r²SCAN (VASP) run on Al (space group Fm-3m), Sb on Al's site at the intrinsic stacking fault on (111) (remark: not checked against measurements) finished: ΔE_seg (site adjacent to the fault plane, nearest position, negative = segregation favored) = -0.116 eV
PBEsol on r²SCAN geometries run on ZnO (space group P63mc), interstitial He at the I1 stacking fault on (0001), defect charge of 0 (remark: not checked against measurements) finished: ΔE_seg, most favourable site in the fault, negative values favouring segregation = 0.286 eV, segregation energy at the lowest-energy site near the fault (negative = bound) = -0.001 eV
r²SCAN run on Ir (space group Fm-3m), interstitial F at the intrinsic stacking fault on (111) (remark: not checked against measurements) finished: ΔE_seg, most favourable site in the fault, negative values favouring segregation = -0.080 eV
r²SCAN run on Ru (space group P63/mmc), Hf on Ru's site at the I2 stacking fault on (0001) (remark: not checked against measurements) finished: ΔE_seg (site adjacent to the fault plane, nearest position, negative = segregation favored) = -0.577 eV
r²SCAN (VASP) run on GaAs (space group F-43m), Fe on Ga's site at the coherent twin boundary on (111), a rotation twin, charge 0 (remark: not checked against measurements) finished: ΔE_seg (site adjacent to the fault plane, nearest position, negative = segregation favored) = -0.026 eV, change in the fault energy per 1% of sites (of the Ga sites, estimated for a dilute random solution) = -0.4 mJ/m²
PBEsol on r²SCAN geometries run on Re (space group P63/mmc), Mo on Re's site at the I2 stacking fault on (0001) (remark: not checked against measurements) finished: ΔE_seg (site adjacent to the fault plane, nearest position, negative = segregation favored) = -0.201 eV
r²SCAN run on Ta (space group Im-3m), Ru on Ta's site at the top of the slip by 1/2[1-11] on (110) (remark: not checked against measurements) finished: ΔE_seg (site adjacent to the fault plane, nearest position, negative = segregation favored) = 0.262 eV, segregation energy at the lowest-energy site near the fault (negative = bound) = 0.017 eV, change in fault energy per 1% of sites, estimated for a dilute random solid solution = 17.1 mJ/m²
PBEsol on r²SCAN geometries run on Nb (space group Im-3m), Cu on Nb's site at the top of the slip by 1/2[1-11] on (110) (remark: not checked against measurements) finished: ΔE_seg (site adjacent to the fault plane, nearest position, negative = segregation favored) = -0.002 eV